[r²SCAN+SOC] N5 Ta1 Ti2 W2 (space group P3m1): DOS within ~0.4 eV of EF = 0.417 states/eV per atom
[r²SCAN+SOC] Cu6 Ta1 Ti2 (space group P6/mmm), substitutional lithium on the copper site (Li(Cu)), 16.7% Li-doped: DOS within ~0.4 eV of EF = 0.573 states/eV per atom
[HSE06 hybrid DFT] Hf1 V4 Zr1 (space group F-43m): DOS within ~0.4 eV of EF = 1.567 states/eV per atom
[SOGGA11] C6 Nb3 Si2 W1 (space group P3m1), neutral missing silicon atom (v(Si)) (site 1 of 2), calculated in a cell of 36 atoms: DOS within ~0.4 eV of EF = 0.454 states/eV per atom
[r2SCAN meta-GGA] Ti7Co3 (space group P63mc), neutral Ti vacancy (site 1 of 3), 40-atom cell: DOS within ~0.4 eV of EF = 1.129 states/eV per atom
[r2SCAN meta-GGA] Mg4ZrNb3N8 (space group R-3m), neutral N vacancy (next to 3 Mg, 2 Nb and 1 Zr), 32-atom cell: DOS within ~0.4 eV of EF = 0.282 states/eV per atom
[r2SCAN meta-GGA] TaW5Mo6 (space group Immm): DOS within ~0.4 eV of EF = 0.454 states/eV per atom
[r2SCAN meta-GGA] NbPd14Au (space group P4/mmm), neutral Pd vacancy (site 2 of 5), 32-atom cell: DOS within ~0.4 eV of EF = 1.044 states/eV per atom
[HISS] In1 Ti2 (space group Cmcm): DOS within ~0.4 eV of EF = 0.528 states/eV per atom
[DFT-LDA] Fe1 Hf6 Te2 (space group P31m): DOS within ~0.4 eV of EF = 0.726 states/eV per atom
[HSE06 hybrid DFT] Pd9 Sb2 Zr1 (space group P4/mmm), neutral missing palladium atom (v(Pd)) (site 4 of 4), calculated in a cell of 24 atoms: DOS within ~0.4 eV of EF = 0.379 states/eV per atom
[r2SCAN meta-GGA] MgZrAu6 (space group C2/m): DOS within ~0.4 eV of EF = 0.348 states/eV per atom
[MS0] Ge1 Nb1 Pt1 (space group P-6m2), neutral germanium-on-niobium antisite (Ge(Nb)), calculated in a cell of 36 atoms: DOS within ~0.4 eV of EF = 0.586 states/eV per atom
[BLYP] Sn1 Ti1 Zr1 (space group P-62m): DOS within ~0.4 eV of EF = 0.857 states/eV per atom
[r2SCAN meta-GGA] beta′-Mg9Si5, substitutional lead on the magnesium site (Pb(Mg)) (4-fold site), 1-in-18 replacement: DOS within ~0.4 eV of EF = 0.141 states/eV per atom
[r²SCAN+rVV10+SOC] Y2Rh3GaGe4 (space group P-4m2), In substituting for Ga, 1 in 4: DOS within ~0.4 eV of EF = 0.434 states/eV per atom
[v2-sregTM] As1 Np1 S1 (space group P4/nmm), neutral interstitial hydrogen (H(i)), calculated in a cell of 24 atoms: DOS within ~0.4 eV of EF = 0.804 states/eV per atom, electron spin polarization in an energy window around EF = 70.04 %, net spin magnetic moment per cell = 27.9 μB, highest spin magnetic moment among all atomic sites = 3.521 μB
[r2SCAN meta-GGA] BaHf4S8 (space group R-3m), neutral S vacancy (site 1 of 2), 26-atom cell: DOS within ~0.4 eV of EF = 0.412 states/eV per atom
[DFT (PBEsol)] Al1 In1 Zr2 (space group P4/mmm), neutral aluminum-on-indium antisite (Al(In)), calculated in a cell of 32 atoms (remark: doubtful: the average over energy may be far from the value at the Fermi level itself, and can even change the other way): DOS within ~0.4 eV of EF = 0.678 states/eV per atom
[mBEEF] P1 S1 U1 (space group P4/nmm), substitutional bromine on the sulfur site (Br(S)), 12.5% Br-doped: DOS within ~0.4 eV of EF = 1.493 states/eV per atom, electron spin polarization in an energy window around EF = 81.41 %, net spin magnetic moment per cell = 19.77 μB, highest spin magnetic moment among all atomic sites = 2.413 μB
[HSEsol+SOC] C5 Ta2 W1 Zr2 (space group C2/m): DOS within ~0.4 eV of EF = 0.216 states/eV per atom
[r2SCAN meta-GGA] Au1 Nb3 (space group Pm-3n), substitutional zirconium on the gold site (Zr(Au)), 6.25% Zr-doped: DOS within ~0.4 eV of EF = 1.092 states/eV per atom
[HISS] Si1 Zr2 (space group I4/mcm): DOS within ~0.4 eV of EF = 0.347 states/eV per atom
[r2SCAN meta-GGA] N2 Nb1 Ta1 (space group P-3m1), substitutional oxygen on the nitrogen site (O(N)) (next to 6 Ta), 4.17% O-doped: DOS within ~0.4 eV of EF = 0.282 states/eV per atom
[PBEsol+D3(BJ)] Al2 As1 P1 (space group R-3m), neutral arsenic-on-phosphorus antisite (As(P)), calculated in a cell of 32 atoms: DOS within ~0.4 eV of EF = 0.336 states/eV per atom
[optPBE-vdW] TiW6 (space group R-3m), Hf substituting for Ti, 1 in 4: DOS within ~0.4 eV of EF = 0.467 states/eV per atom
[DFT (PBEsol)] La2PtCu3Al4 (space group P-4m2), Tl substituting for Al (site 2 of 3), 1 in 16: DOS within ~0.4 eV of EF = 0.648 states/eV per atom
[AM05] Ca1 Mg4 Sn3 (space group P4/mmm), substitutional cadmium on the magnesium site (Cd(Mg)), 25% Cd-doped: DOS within ~0.4 eV of EF = 0.319 states/eV per atom
[DFT (PBEsol)] alpha-Ta5Si3 (space group I4/mcm), substitutional tin on the tantalum site (Sn(Ta)) (11-fold site), 10% Sn-doped: DOS within ~0.4 eV of EF = 0.394 states/eV per atom
[vdW-DF] BaIn2Sb (space group P4mm): DOS within ~0.4 eV of EF = 0.285 states/eV per atom
[optB88-vdW] Au6 Ba2 Ga1 Zn1 (space group R-3m), substitutional cadmium on the gallium site (Cd(Ga)), 1-in-4 replacement: DOS within ~0.4 eV of EF = 0.381 states/eV per atom
[HISS] Al1 C1 Cr1 Ti1 (space group P-6m2), neutral missing carbon atom (v(C)), calculated in a cell of 32 atoms: DOS within ~0.4 eV of EF = 0.230 states/eV per atom, electron spin polarization in an energy window around EF = -15.73 %, net spin magnetic moment per cell = 17.77 μB, highest spin magnetic moment among all atomic sites = 2.737 μB